Calculations on interstitial Ga near the interface of amorphous Al2O3 on amorphous InGa3Zn2O8 (5.2 Å into the amorphous Al2O3 from interface 2, bonded to 4 O at charge +3, bonded to 1 O at charge +1) with HSE06 hybrid DFT (remark: one site in one model; shallow levels aren't counted) yield a stable charge across the gap of amorphous InGa3Zn2O8 of 3 e.